Q: What does GGA-PBEsol give for perovskite-type BaZrO$_3$ with 2 La and 1 vacancy, both on the Ba sublattice, per 8 formula units (stress-free Pm cell, most stable ordering found, pseudocubic frame with a ≤ b ≤ c, single-domain state at 0 K, strain held fixed) (remark: the same calculation in r2SCAN+rVV10 missed its lab check; the cell is polar, so this may be a frozen ferroelectric's response)?
A: The static relative permittivity ε$_r$ (lowest principal value) is 36.2, the second-largest principal static dielectric constant is 37.0 and the static dielectric constant κ along the highest-permittivity principal axis is 58.1.

Q: What does GGA-PBEsol give for TiO$_2$ (anatase, 16 f.u.) with Ti partially replaced by 2 Y and 1 Mo (lowest-energy configuration found, relaxed to zero stress, space group P1, parent anatase axes with a ≤ b, single domain at 0 K and constant strain) (remark: the same calculation in r2SCAN+rVV10 missed its lab check; the cell is polar, so this may be a frozen ferroelectric's response)?
A: The static relative permittivity ε$_r$ (lowest principal value) is 23.4, the second-largest principal static dielectric constant is 47.2 and the static dielectric constant κ along the highest-permittivity principal axis is 50.8.

Task: estimate the DFT-LDA result for Ruddlesden-Popper Sr$_5$Ti$_4$O$_{13}$ supercell of 2 formula units with 2 Al for Ti and 1 O vacancy (lowest-energy configuration located, stress-free, space-group symmetry C2, ideal Ruddlesden-Popper axes with a ≤ b, clamped single domain at 0 K) (remark: the same calculation in r2SCAN+rVV10 missed its lab check).
Answer: static relative permittivity ε$_r$ (lowest principal value) 29.4, second-largest principal static dielectric constant 78.9 and static dielectric constant κ along the highest-permittivity principal axis 81.2

Task: estimate the GGA-PBEsol result for a periodic (101) heterostructure of rutile-structured TiO$_2$ and GeO$_2$ (stress-free stack of alternating 3- and 1-cation-plane slabs, P21/c, ideal rutile coordinate system, evaluated for one domain at 0 K and constant strain) (remark: the same calculation in r2SCAN+rVV10 missed its lab check; undoped rutile TiO2 comes out much too soft).
Answer: static relative permittivity ε$_r$ (lowest principal value) 59.4, second-largest principal static dielectric constant 97.1 and static dielectric constant κ along the highest-permittivity principal axis 275

Task: estimate the GGA-PBEsol result for a periodic anatase TiO$_2$/HfO$_2$ (100) heterostructure (2 and 2 cation planes in turn, stress-free, space group P2/c, the ideal anatase cell's axes, single domain at 0 K and fixed strain) (remark: the same calculation in r2SCAN+rVV10 missed its lab check; functionals give different space groups).
Answer: static relative permittivity ε$_r$ (lowest principal value) 20.0, second-largest principal static dielectric constant 24.8 and static dielectric constant κ along the highest-permittivity principal axis 67.1